{"formula": "CoNiCuAl", "sg": "P4mm, no. 99", "case": "constrained to the IrNiCuAl lattice", "xc": "GGA-PBEsol", "mean NN distance [Å]": 2.486, "mean distance d_avg of the 14 nearest atoms from the Co site [Å]": 2.667}
{"formula": "face-centered cubic Ni", "measured": "a = 3.52 Å (cubic, 300 K)", "xc": "GGA-PBEsol", "mean NN distance [Å]": 2.453, "lattice parameter along the a axis [Å]": 3.468, "mean distance d_avg of the 12 nearest atoms from the Ni site [Å]": 2.453}
{"formula": "Na₃As", "sg": "P6₃/mmc, no. 194", "case": "constrained to the Na₃Sb lattice", "xc": "GGA-PBEsol", "mean NN distance [Å]": 3.080, "mean distance d_avg of the 11 nearest atoms from the As site [Å]": 3.292}
{"formula": "NbWTe₄", "sg": "Pmn2₁, no. 31", "case": "+2.4% biaxial strain parallel to (100), zero out-of-plane strain", "xc": "PBE+D3(BJ)", "mean NN distance [Å]": 2.772, "minimum first-shell coordination distance d_min of Nb [Å]": 2.763, "longest Nb–neighbour distance in the first coordination sphere [Å]": 2.956}